DFT results

Y5AgTe4 in I4/m
functional: r²SCAN+rVV10
colour CIELAB (L*): 64
colour CIELAB (a*): 8
colour CIELAB (b*): 11
colour CIELAB (C*): 14

Zr6TaIr5 in Cmmm
functional: r²SCAN
colour CIELAB (L*): 81
colour CIELAB (a*): 1
colour CIELAB (b*): 4
colour CIELAB (C*): 4

Zr2AsTe2 in R-3m
functional: r²SCAN+rVV10
colour CIELAB (L*): 68
colour CIELAB (a*): 3
colour CIELAB (b*): -2
colour CIELAB (C*): 3

V2Ni9Ag in P4/mmm
functional: r²SCAN
colour CIELAB (L*): 88
colour CIELAB (a*): -2
colour CIELAB (b*): 1
colour CIELAB (C*): 2

LaMg4Pd2 in P4_2/mnm
functional: r²SCAN
colour CIELAB (L*): 84
colour CIELAB (a*): -1
colour CIELAB (b*): 6
colour CIELAB (C*): 6

SrCa5Ga6 in Cmmm
functional: r²SCAN
colour CIELAB (L*): 83
colour CIELAB (a*): 6
colour CIELAB (b*): 9
colour CIELAB (C*): 11

W2Mo3Si3 in Ibam
functional: r²SCAN
colour CIELAB (L*): 78
colour CIELAB (a*): 3
colour CIELAB (b*): -2
colour CIELAB (C*): 3

AuTe2Se in C2/m
functional: r²SCAN+rVV10
colour CIELAB (L*): 92
colour CIELAB (a*): 0.00
colour CIELAB (b*): 0.00
colour CIELAB (C*): 0.00